Calculations on Sn substituting for Nb in Ti2NbN3 (space group I4/mmm) (1 in 5) with PBE+rVV10L (remark: doubtful: it includes the strain energy of another functional's geometry) yield a substitution energy of 5.10 eV.

With MS2, we obtain for Li2TaNbO6 (space group R3) (remark: doubtful) a mean electron effective mass of 1.27 electron masses.

Calculations on the (11-20) facet of MoWC (space group #156) (7.6 Å slab) with PET-MAD-S 1.6 (machine-learned potential) yield a surface energy of 3.38 J/m².

Calculations on the (11-20) facet of ordered In0.5Ga0.5Sb (space group #156) (9.1 Å slab) with HSE06 yield an electron affinity of 3.65 eV.

With PBE, we obtain for neutral interstitial H in In3La (space group #221) (supercell size: 32 atoms) a largest shift of a host atom of 0.185 Å.

Calculations on the (11-20) facet of O3-MoLiO2 (8.3 Å slab) with LDA yield a density of states within about 0.2 eV of the Fermi level of 0.322 states/eV per atom.

Calculations on a neutral Li interstitial in Li2NbSbO6 (space group R3) (40-atom cell, from the pure elements) with PBE yield a formation energy of -0.95 eV.

Calculations on ordered In0.25Ga0.75P0.5As0.5 (space group #42) with PBE yield a highest zone-centre vibration of the computed cell of 334.8 cm⁻¹ and an energy of mixing from In2PAs and Ga2PAs in the P-4m2 structure of 11.92 meV/atom.